Calculated properties

Q: What does HSE give for wurtzite-structure GaN containing 4.17 at.% zinc and 4.17 at.% germanium relative to total cations (single-domain, fully relaxed Ga$_{44}$Zn$_2$Ge$_2$N$_{48}$ supercell, one special quasi-random structure) (remark: not checked against measurements)?
A: The elastic constant C11 is 363 GPa, the elastic constant C12 is 132 GPa, the elastic constant C13 is 96 GPa, the elastic constant C33 is 396 GPa and the elastic constant C44 is 99 GPa.

Task: estimate the GGA-PBEsol result for ZrO$_2$:Sr (Pca2₁, 3.12% cation-site substitution, 1.56% of O sites vacant for charge balance) (coherently strained (001) film, 0% biaxial, disorder represented by one Zr$_{31}$SrO$_{63}$ quasirandom cell, single ferroelectric domain, 1-axis long, 3-axis parallel to the fluorite-referenced polarization) (remark: not checked against measurements).
Answer: elastic constant C11 348 GPa, elastic constant C22 352 GPa, elastic constant C33 349 GPa, elastic constant C23 119 GPa, elastic constant C13 110 GPa and elastic constant C12 139 GPa